Formula & Space group & Functional & Result \\
\hline
Co3PdFe & Cmcm, No. 63 & EAM (force field) & shear modulus (Hill average) 50.15 GPa; Young's modulus (Hill average) 137.3 GPa; highest zone-centre vibration of the computed cell 290.2 cm⁻¹; Poisson's ratio (Hill average) 0.368; longitudinal speed of sound in a polycrystal 5.064 km/s; transverse speed of sound in a polycrystal 2.311 km/s \\
KAgReBr5Cl & P1, No. 1 & MACE-MPA-0 (machine-learned potential) & shear modulus (Hill average) 3.84 GPa; Young's modulus (Hill average) 10.30 GPa; highest zone-centre vibration of the computed cell 287.5 cm⁻¹; energy of mixing from KAgReCl6 and KAgReBr6 in the P312 structure -0.221 meV/atom; Poisson's ratio (Hill average) 0.342; longitudinal speed of sound in a polycrystal 1.987 km/s \\
Ru6Pt & P-3m1, No. 164 & GFN1-xTB (tight binding) & shear modulus (Hill average) 67.68 GPa; Young's modulus (Hill average) 180.4 GPa; elastic constant C11 372.2 GPa; elastic constant C12 119.0 GPa; elastic constant C13 111.7 GPa; elastic constant C33 233.7 GPa \\
CaLa2As2 & P4/mbm, No. 127 & PET-OMat-S (machine-learned potential) & shear modulus (Hill average) 34.27 GPa; Young's modulus (Hill average) 84.49 GPa; elastic constant C11 96.36 GPa; elastic constant C12 29.45 GPa; elastic constant C13 30.44 GPa; elastic constant C33 100.7 GPa \\
Rb3K2CuAsP & R3m, No. 160 & DFT-PBEsol & shear modulus (Hill average) 9.00 GPa; Young's modulus (Hill average) 23.35 GPa; highest zone-centre vibration of the computed cell 331.9 cm⁻¹; energy of mixing from Rb3K2CuP2 and Rb3K2CuAs2 in the R-3m structure -0.082 meV/atom; Poisson's ratio (Hill average) 0.297; longitudinal speed of sound in a polycrystal 3.035 km/s \\
Ca4MgIn3 & R-3m, No. 166 & PET-OMat-S (machine-learned potential) & shear modulus (Hill average) 18.30 GPa; Young's modulus (Hill average) 46.06 GPa; elastic constant C11 68.91 GPa; elastic constant C12 18.07 GPa; elastic constant C13 8.25 GPa; elastic constant C33 79.03 GPa \\
zinc-blende AlP & F-43m, No. 216 & SOGGA11 & shear modulus (Hill average) 39.97 GPa; Young's modulus (Hill average) 104.2 GPa; elastic constant C11 122.8 GPa; elastic constant C12 71.62 GPa; elastic constant C44 53.89 GPa; Poisson's ratio (Hill average) 0.304 \\
Zr3TaW8 & P3m1, No. 156 & PET-OMat-S (machine-learned potential) & shear modulus (Hill average) 73.10 GPa; Young's modulus (Hill average) 196.4 GPa; highest zone-centre vibration of the computed cell 260.7 cm⁻¹; energy of mixing from TaW2 and ZrW2 in the P63/mmc structure -1.631 meV/atom; Poisson's ratio (Hill average) 0.343; longitudinal speed of sound in a polycrystal 4.604 km/s \\